| Formula | Space group | Method | Result |
|---|---|---|---|
| BiAgNa2 | Cmcm | r²SCAN+rVV10 | frequency of the softest optical mode at the Brillouin-zone center 42 cm⁻¹; highest Γ-point phonon frequency including LO–TO splitting 191 cm⁻¹; mean polar phonon frequency 106 cm⁻¹ |
| NaBiW2O8 | I-4 | r²SCAN+rVV10 | frequency of the softest optical mode at the Brillouin-zone center 71 cm⁻¹; highest Γ-point phonon frequency including LO–TO splitting 919 cm⁻¹ |
| IrBrCl2 | C2/m | r²SCAN+rVV10 | frequency of the softest optical mode at the Brillouin-zone center 88 cm⁻¹; highest Γ-point phonon frequency including LO–TO splitting 325 cm⁻¹ |
| RbB2F7 | C2 | r²SCAN+rVV10 | frequency of the softest optical mode at the Brillouin-zone center -25 cm⁻¹; highest Γ-point phonon frequency including LO–TO splitting 1330 cm⁻¹ |
| AgIrO2 | R-3m | r²SCAN+rVV10 | frequency of the softest optical mode at the Brillouin-zone center 81 cm⁻¹; highest Γ-point phonon frequency including LO–TO splitting 638 cm⁻¹ |
| BiSbSeS2 | R3m | r²SCAN+rVV10 | frequency of the softest optical mode at the Brillouin-zone center 47 cm⁻¹; highest Γ-point phonon frequency including LO–TO splitting 269 cm⁻¹; mean polar phonon frequency 68 cm⁻¹ |
| KGe3P3 | Pmc2_1 | r²SCAN+rVV10 | frequency of the softest optical mode at the Brillouin-zone center 43 cm⁻¹; highest Γ-point phonon frequency including LO–TO splitting 401 cm⁻¹ |
| Sn2AgNaTe3 | R3m | r²SCAN+rVV10 | frequency of the softest optical mode at the Brillouin-zone center 27 cm⁻¹; highest Γ-point phonon frequency including LO–TO splitting 223 cm⁻¹ |